DFT results

tetragonal CuInGeS₄ (I4̄)
functional: PBEsol
remark: without LO-TO splitting
highest-frequency Γ mode without LO–TO splitting: 375 1/cm

cubic methane (CH₄) (I4̄3m)
functional: PBEsol+D3(BJ)
remark: without LO-TO splitting
highest-frequency Γ mode without LO–TO splitting: 3074 1/cm

rhombohedral strontium iodide (SrI₂) (R3̄m)
functional: optB88-vdW
remark: without LO-TO splitting
highest-frequency Γ mode without LO–TO splitting: 142 1/cm

tetragonal Ag₄SnSb (P4/mmm), +1.5% biaxial strain in (110), no Poisson relaxation
functional: PBEsol
remark: without LO-TO splitting
highest-frequency Γ mode without LO–TO splitting: 135 1/cm

tetragonal SrCa₂LaNi (P4/mmm), (100) plane strained biaxially by -2.25%
functional: HSE06
remark: without LO-TO splitting
highest-frequency Γ mode without LO–TO splitting: 200 1/cm

LaLu2Cu (P4mm)
functional: PBEsol
remark: without LO-TO splitting
highest-frequency Γ mode without LO–TO splitting: 128 1/cm

monoclinic MgSbSe₂I (C2/m), uniaxially strained by +0.8% along [100]
functional: PBEsol
remark: without LO-TO splitting
highest-frequency Γ mode without LO–TO splitting: 275 1/cm

cubic CsO₄Br (F4̄3m)
functional: LDA
remark: without LO-TO splitting
highest-frequency Γ mode without LO–TO splitting: 834 1/cm